DFT-PBEsol predicts that Mg5Zn [P4/mmm] has a V/N of 21 Å3/atom. MS-PBEl predicts that the (100) face of Pd₃W [Pmmn] (4.5 Å thick layer) has a work function φ of 5.0 eV. DFT-HSE06 predicts that P incorporated on the Te sublattice in CdCu₂GeSe₃Te [Cm] (1 out of 4) (remark: doubtful: it includes the strain energy of another functional's geometry) has a substitutional energy of 1.2 eV. DFT-PBEsol gives the (100) surface of YNi2B2C [I4/mmm] (3.5 Å film) a specific surface energy of 2.4 J/m^2. DFT (LDA) gives a neutral P vacancy (4-fold site) in Zn₄RbP₃ [R3̄m] (32-atom supercell, elemental reference states) (remark: doubtful: it includes the strain energy of another functional's geometry) an E_f of 1.9 eV. vdW-DF3-opt2 predicts that the (100) face of Ga₂Pt₂Ca [P4/nmm] (4.1 Å thick layer) has a work function φ of 4.0 eV. DFT-HSE06 gives Zn₂NI [Pnma] a calculated minimum direct band gap of 2.906 eV. DFT-HSE06 predicts that In₉Mg₂Sr [P4/mmm] (remark: doubtful) has a DOS near E_F (about ±0.4 eV) of 0.370 states/eV per atom.